First-principles data

- 2H-LaBr₂ (P6₃/mmc, hexagonal), at 600 K: r²SCAN+rVV10 κ_L,a 2.9 W/m·K, LTC along the b-axis 2.9 W/m·K, κ_ph ∥ c 0.44 W/m·K